DFT results

| Crystal | System | Method | Remark | Result |
|---|---|---|---|---|
| P42/nmc ZrO2 containing 4.69% uncompensated V_O per O site | variable-cell relaxation to zero stress, Zr32O61 supercell | GGA-PBEsol | not checked against measurements | shortest edge of the pseudocubic cell 5.061 Å; middle edge of the pseudocubic cell 5.062 Å; longest edge of the pseudocubic cell 5.158 Å |
| initially bare TiN(100), then modified (N replaced by O: 2.8 per nm²) | recoil ejection of O from the surface, oxygen at a depth of 0.14 Å from the slab's highest atom, attached through 5 O–Ti bonds, recoiling perpendicularly outward, 0 K, 0.71 nm² cell | r2SCAN molecular dynamics | not checked against measurements | outward kinetic energy left to the O once it has escaped (estimated after a recoil of 9.485 eV) 0.52 eV; outward kinetic energy left to the O once it has escaped (estimated after a recoil of 11.62 eV) 2.75 eV |